Compound, Case, Method, Remark, Bare-substrate work function [eV]
clean nickel (111) surface, "ordered monolayer of the thiol C12H23F3S (R-SH → RS* + ½ H2, R = 12,12,12-trifluorododecyl), 3.21 molecules per nm², 1 per cell", optB88-vdW on rev-vdW-DF2 geometries, not checked against measurements; noisy by about 0.05 eV, 5.38
bare Cu(100), "ordered monolayer of the thiol C6HF5S (R-SH → RS* + ½ H2, R = pentafluorophenyl), 2.63 molecules per nm², 1 per cell", optB88-vdW on rev-vdW-DF2 geometries, not checked against measurements; noisy by about 0.05 eV, 4.83
bare ZrN(100), "ordered monolayer of the thiol C6H6S (R-SH → RS* + ½ H2, R = phenyl), 4.77 molecules per nm², 2 per cell", optB88-vdW on rev-vdW-DF2 geometries, not checked against measurements; noisy by about 0.05 eV, 2.72
clean platinum (111) surface, "ordered monolayer of the thiol C2H6S (R-SH → RS* + ½ H2, R = ethyl), 3.75 molecules per nm², 1 per cell", optB88-vdW on rev-vdW-DF2 geometries, not checked against measurements; noisy by about 0.05 eV, 5.98
clean titanium (0001) surface, "ordered monolayer of the amine C10H6F17N (R-NH2 → RNH2*, R = 1H,1H,2H,2H-perfluorodecyl), 3.37 molecules per nm², 1 per cell", r²SCAN+rVV10 on rev-vdW-DF2 geometries, not checked against measurements; r2SCAN+rVV10's magnetism here may be an artefact, 4.62
clean iridium (111) surface, "ordered monolayer of the phosphonic acid C10H6F17O3P (R-PO(OH)2 → RPO3H* + ½ H2, R = 1H,1H,2H,2H-perfluorodecyl), 3.14 molecules per nm², 2 per cell", optB88-vdW on rev-vdW-DF2 geometries, not checked against measurements; noisy by about 0.05 eV, 5.78
clean RuO2(110), "ordered monolayer of the phosphonic acid C6H7O3P (R-PO(OH)2 → RPO3H* + H*, R = phenyl, H* on a surface anion), 2.55 molecules per nm², 1 per cell", r²SCAN+rVV10 on rev-vdW-DF2 geometries, not checked against measurements; r2SCAN+rVV10's magnetism here may be an artefact, 5.61
"clean (001) surface of tetragonal, β-Mo2N-structured W2N", "ordered monolayer of the thiol C10H5F17S (R-SH → RS* + ½ H2, R = 1H,1H,2H,2H-perfluorodecyl), 3.64 molecules per nm², 2 per cell", optB88-vdW on rev-vdW-DF2 geometries, not checked against measurements; noisy by about 0.05 eV, 4.24
clean molybdenum (110) surface, "ordered monolayer of the sulfonic acid C10H5F17O3S (R-SO3H → RSO3* + ½ H2, R = 1H,1H,2H,2H-perfluorodecyl), 2.86 molecules per nm², 1 per cell", optB88-vdW on rev-vdW-DF2 geometries, not checked against measurements; noisy by about 0.05 eV, 4.84
clean TiN(100), "ordered monolayer of C6H6O (R-OH → RO* + ½ H2, R = phenyl), 3.2 molecules per nm², 2 per cell", optB88-vdW on rev-vdW-DF2 geometries, not checked against measurements; noisy by about 0.05 eV, 3.19
bare Ag(111), "ordered monolayer of the carboxylic acid C7H6O2 (R-COOH → RCOO* + ½ H2, R = phenyl), 3.97 molecules per nm², 2 per cell", optB88-vdW on rev-vdW-DF2 geometries, not checked against measurements; noisy by about 0.05 eV, 4.80
clean aluminum (111) surface, "ordered monolayer of the thiol C6HF5S (R-SH → RS* + ½ H2, R = pentafluorophenyl), 3.63 molecules per nm², 2 per cell", optB88-vdW on rev-vdW-DF2 geometries, not checked against measurements; noisy by about 0.05 eV, 4.24